Calculated properties

rev-vdW-DF2 run on triclinic ordered ReS₁.₅Se₀.₅ in P-1, No. 2 finished: enthalpy of formation = -0.61 eV/atom
DFT-PBEsol run on hexagonal Y₂SnN in P6₃/mmc, No. 194 finished: single-crystal elastic constant C33 = 195.3 GPa, single-crystal elastic constant C44 = 64.46 GPa, Hill-averaged Poisson ratio = 0.241, polycrystalline longitudinal elastic wave velocity v_l = 5.381 km/s, aggregate shear-wave velocity V_S = 3.145 km/s, θ_D from the mean sound velocity = 381.4 K
DFT-r2SCAN run on CoAl in P213, (001) surface, 4.5 Å film finished: density of states within about 0.2 eV of the Fermi energy = 0.624 states/eV per atom
DFT-r2SCAN run on trigonal CsTiO₆I in P312, No. 149, (11-20) surface, t_film = 5.2 Å finished: conduction band minimum below the vacuum level = 4.32 eV